Calculated properties

Formula & Symmetry & Case & Functional & Remark & Result & experiment \\
\hline
B3GdO6 & C2/c & - & r²SCAN & the magnetic order is undecided & net spin moment 0.70 μB/atom & - \\
ordered Ge0.75Si0.25Te & Pm-3m & - & r2SCAN+rVV10 & - & bulk modulus K 56 GPa & - \\
K2Se4W & Pnma & - & r2SCAN+rVV10 & - & formation energy from the elements -0.95 eV/atom & - \\
DyV2Ga4 & I4/mmm & (301) surface & r²SCAN & - & γ_surf 1.55 J/m^2 & - \\
Cu2HgSiSe2S2 & C2 & - & r2SCAN+rVV10 & - & bulk modulus K 77 GPa & - \\
α-CsSb & - & - & r²SCAN & - & ρ_calc 4.38 g/cc; energy relative to competing phases -38 meV/atom; atomization energy per atom 2.23 eV/atom & density = 4.58 g/cm³ (X-ray) \\
Sr2FeAl3O8 & P21 & - & HSE & - & calculated min. direct gap 4.81 eV & - \\
V2CrCo3Ga2 & Pn-3m & - & r²SCAN & - & G 109 GPa; Young's modulus (Y) 275 GPa & - \\
LiFe6Ge6 & P6/mmm & (10-10) surface & r²SCAN & - & γ_surf 1.37 J/m^2 & - \\
Ge2Ni3Sc & P6_3/mmc & - & r²SCAN & - & volume 13.8 Å³/atom & - \\
Ba2Cu2O10PtSrY2 & C2/m & - & r2SCAN+U+rVV10 & - & ρ_calc 6.82 g/cc; energy relative to competing phases -8 meV/atom & - \\
orthorhombic BFe3 & - & - & r²SCAN & - & ρ_calc 7.45 g/cc; energy relative to competing phases 21 meV/atom; atomization energy per atom 5.21 eV/atom; total density of states (TDOS) at EF 0.43 per eV per atom & BFe3 (tetragonal, I-4): density = 7.3 g/cm³ \\
Cl4H2Sr & Fddd & - & AFQMC on cohesion (with the RPA's size correction) & - & AFQMC atomization energy per atom 3.19 eV/atom; fraction of the cohesive energy due to electron correlation 31 % & - \\
Ag2I3Cl & P-1 & - & r2SCAN+rVV10 & - & net spin moment 0.00 μB/atom & - \\
Ti3VC4 & Pm-3m & - & r²SCAN & - & net spin moment 0.00 μB/atom & - \\
Mg3Al & Pm-3m & - & r²SCAN & - & ρ_calc 2.02 g/cc; energy relative to competing phases 24 meV/atom; atomization energy per atom 2.17 eV/atom; total density of states (TDOS) at EF 0.37 per eV per atom & - \\